Computed values

methyl-functionalized amorphous SiO2 (model of SiOCH) with 2.8 Si-CH3/nm² and 1.4 OH/nm², reaction OH* + CF3C2H4SH → C3H4F3S* + H2O, 10 Pa gas pressure, 1.45 nm² cell | transition-state theory on r²SCAN+rVV10 (remark: this method missed its lab check on sticking probabilities; one patch of a glass that a learned potential made; the slab may have a lower form) | log10 of the net rate per site in s⁻¹, ignoring competing reactions (150 °C): -13.1 | log10 of the net rate per site in s⁻¹, ignoring competing reactions (250 °C): -10.9 | log10 of the net rate per site in s⁻¹, ignoring competing reactions (350 °C): -9.4 | log10 of the net rate per site in s⁻¹, ignoring competing reactions (450 °C): -8.3